Calculated properties

Q: What does r2SCAN give for a (010)-oriented CsLuCdTe3 surface (space group Cmcm)?
A: The E_vac − E_VBM is 2.7 eV.

Task: estimate the HSE06 result for 1T-SiS2.
Answer: calculated minimum direct energy gap 2.87 eV

Q: What does r²SCAN+rVV10 give for Zr2Nb2C3 (space group C2/m)?
A: The ⟨ε2^inter⟩ (λ = 800–2500 nm) is 26.5, the ⟨σ_abs⟩/V over the 700–1350 nm band for a small sphere in H₂O is 5.6 μm² per μm³ and the ⟨σ_abs⟩/V over the 400–700 nm band for a small sphere in H₂O is 13.3 μm² per μm³.

Q: What does r2SCAN give for IrSb (space group P6_3/mmc)?
A: The formation energy from the elements is -0.2 eV/atom.

Q: What does HSE06 give for TeO3 (space group R-3c)?
A: The calculated minimum direct energy gap is 3.02 eV, the ρ is 6.32 g/cm³ and the formation energy with respect to competing phases is -15 meV/atom.
As measured, it has a density of 5.07 g/cm³.

Q: What does HSE06 give for Ga2Al4O9 (space group C2/m)?
A: The calculated VBM–CBM gap is 5.5 eV.

Task: estimate the an optimally tuned hybrid with spin-orbit coupling result for zircon-type LuVO4.
Answer: calculated VBM–CBM gap 5.1 eV
Measurements on LuVO4 (I41/amd) find a band gap of 3.8 eV (single crystal).

Task: estimate the r²SCAN+rVV10 result for a (100)-oriented InSn2Br5 surface (space group I4/mcm).
Answer: surface energy σ 0.2 J/m^2

Task: estimate the r2SCAN result for Nd2NiSb4 (space group P-4m2) (remark: 4f moments left out).
Answer: magnetic moment per atom 0.0 μB per atom

Q: What does r²SCAN+rVV10 give for a (103)-oriented AgInGeS4 surface (space group I-4)?
A: The surface energy σ is 0.6 J/m^2.

Q: What does r²SCAN+U give for a (210)-oriented DyFeO3 surface (space group Pm-3m) (remark: perhaps lowered by a distortion)?
A: The surface energy σ is 0.4 J/m^2.

Task: estimate the AMSET without the carriers' screening of phonons (r²SCAN's bands fitted to HSE06's, with spin-orbit coupling) result for HgZn2Te3 (space group Cc).
Answer: p-type carrier mobility at 600 K computed with AMSET 29 cm²/Vs, p-type PF_max (AMSET, 600 K) 12.2 μW/(cm K²), S (AMSET, p = 10¹⁹ cm⁻³, T = 600 K) 358 uV/K, dimensionless figure of merit at 600 K, optimized over hole concentration, for an assumed phonon thermal conductivity 0.50, hole drift mobility along the second-best axis at T = 600 K from AMSET 28 cm²/Vs and polar optical phonon scattering rate of holes in the pure crystal at 600 K 114.8 per ps

Task: estimate the r2SCAN result for Cu2Ni3Se8 (space group R-3m).
Answer: formation energy from the elements -0.2 eV/atom

Task: estimate the r2SCAN result for SrCa2Si6 (space group C2/m).
Answer: modulus of elasticity in shear 39 GPa and Young's modulus 97 GPa

Q: What does r2SCAN give for Ag2InAlO4 (space group P-3m1)?
A: The formation energy from the elements is -1.6 eV/atom.

Q: What does r2SCAN give for CaSnGeO5 (space group P-1)?
A: The modulus of elasticity in shear is 56.4 GPa and the Young's modulus is 145 GPa.

Task: estimate the r²SCAN+DMFT at 600 K with a fixed double counting result for ThMnSi2 (space group Cmcm).
Answer: relative change in resistivity for a tenfold reduction in the assumed scattering rate 16 %, DMFT-calculated S²/ρ in the PM phase at 600 K 0.5 μW/(cm K²) and κel (DMFT, PM phase, T = 600 K) 11.5 W/(m K)

Q: What does r2SCAN give for BaBS3 (space group P21/c)?
A: The K0 is 23 GPa.

Task: estimate the r2SCAN result for V3Te4 (space group C2/m).
Answer: formation energy from the elements -0.6 eV/atom

Task: estimate the r2SCAN result for BaMg4Pb2 (space group P4_2/mnm) (nonmagnetic calculation).
Answer: volume 28 A^3/atom

Q: What does r2SCAN give for Ca2Pd2Cd (space group C2/c)?
A: The formation energy from the elements is -0.7 eV/atom.

Q: What does r2SCAN give for MnCuZnGa (space group Pmmm)?
A: The ρ is 7.85 g/cm³, the formation energy with respect to competing phases is 32 meV/atom, the E_coh per atom is 3.00 eV/atom and the Fermi-level density of states is 0.26 per eV per atom.

Q: What does Boltzmann equation in PET-MAD, on a structure that the potential relaxed and DFT didn't, with Cd's mass set to 65.4 give for Ca4CdO5 (space group I4/m) (temperature: 300, mass of: Cd, mass: 65.4)?
A: The average κL at room temperature (MLIP, BTE, one element's mass modified) is 9.16 W/(m K), the maximum directional κ_lat at room temperature from the phonon BTE with an ML potential and an artificial mass for one element is 9.60 W/(m K), the smallest eigenvalue of κ_lat (MLIP, phonon BTE, T = 300 K, one element's mass altered) is 8.94 W/(m K), the ratio of κph along the most conductive direction to that along the least conductive at room temperature with one element assigned a different mass (Boltzmann transport, ML force field) is 1.07, the MLIP-BTE mean phonon thermal conductivity κph at room temperature with no isotopic disorder and the atomic mass of one element replaced is 9.26 W/(m K) and the phonon ⟨Γ/ω⟩ at room temperature (MLIP, BTE, modified mass for one element) is 2.55 %.

Task: estimate the r²SCANh result for malayaite (CaSnSiO5) (remark: without LO-TO splitting).
Answer: top zone-centre optical mode 974 cm⁻¹